According to r2SCAN, AlZnON (#26) (at 600 K) has a cubic forces at classical thermal displacements percent of harmonic of 22, a four phonon percent of heat carrying phonons scattering of 17 and a tunnelling percent of conductivity of 3.
According to HSE06 + spin-orbit coupling, CdAg2GeO4 (#82) has a undoped conductivity over relaxation time (a, 600 K) of 0.0015 ×10¹⁸ per Ω m s, a undoped conductivity over relaxation time (a, 900 K) of 0.041 ×10¹⁸ per Ω m s, a undoped conductivity over relaxation time (c, 600 K) of 0.0011 ×10¹⁸ per Ω m s and a undoped conductivity over relaxation time (c, 900 K) of 0.031 ×10¹⁸ per Ω m s.
According to r2SCAN + spin-orbit coupling, holes in Sr3MgSb2O9 (P-3m1) has a Seebeck coefficient at 300 K (doping 1e+18 per cm³) of 700 μV/K, a Seebeck coefficient at 300 K (doping 1e+19 per cm³) of 502 μV/K, a Seebeck coefficient at 300 K (doping 1e+20 per cm³) of 312 μV/K and a Seebeck coefficient at 300 K (doping 1e+21 per cm³) of 145 μV/K.
According to r2SCAN + spin-orbit coupling, hole carriers in ErLiGe (#189) (remark: The undoped crystal's own electrons and holes change the coefficient by 10 μV/K or more up to 10²⁰ per cm³ at 300 K, up to 10²⁰ at 600 K and up to 10²¹ at 900 K, and the second set's often at heavier doping and lower temperature too. Those values, of which some even have their sign reversed, hang on the overlap, and on giving electrons and holes the same relaxation time. r2SCAN can close a real gap. In the DFT code and without spin-orbit coupling, HSE06 gives these bands no gap) has a highest power factor over relaxation time (300 K) of 8.6 ×10¹⁰ W/(m K² s), a highest power factor over relaxation time (600 K) of 16 ×10¹⁰ W/(m K² s) and a highest power factor over relaxation time (900 K) of 30 ×10¹⁰ W/(m K² s).
At the r2SCAN+rVV10 level, Cd2SnSiAs4 (I-4) shows a rms displacement at 298 K (Cd, c) of 0.133 Å, a rms displacement at 298 K (Cd, perpendicular to c) of 0.129 Å, a rms displacement at 298 K (Sn, c) of 0.099 Å, a rms displacement at 298 K (Sn, perpendicular to c) of 0.104 Å, a rms displacement at 298 K (Si, c) of 0.093 Å and a rms displacement at 298 K (Si, perpendicular to c) of 0.096 Å.
At the HSE06 + spin-orbit coupling level, hole carriers in ordered SrSe0.2S0.8 (#12) shows a Seebeck coefficient at 300 K (doping 1e+18 per cm³) of 496 μV/K, a Seebeck coefficient at 300 K (doping 1e+19 per cm³) of 305 μV/K, a Seebeck coefficient at 300 K (doping 1e+20 per cm³) of 145 μV/K and a Seebeck coefficient at 300 K (doping 1e+21 per cm³) of 49 μV/K.
At the r2SCAN level, Zn2SnSiP4 (I-4) shows a highest polar longitudinal frequency of 475 cm-1.
At the r2SCAN+U and HSE06 level, GdCu3Fe4O12 (Im-3) shows a strongest infrared line of 492 cm-1, a strongest infrared line's intensity of 11588 km/mol, a total infrared intensity of 19357 km/mol and a highest polar longitudinal frequency of 653 cm-1.